Ru2Al3 (I4/mmm), Ar trapped at a vacancy of Al, the lowest of the inequivalent Al sites, Ar next to 5 Ru and 9 Al, including the vacancy's formation, Ar taken from Ar gas, removed Al referred to the pure element | r2SCAN (remark: not checked against measurements) | solution energy (without zero-point energy) 8.99 eV | solution energy (with zero-point energy) 9.02 eV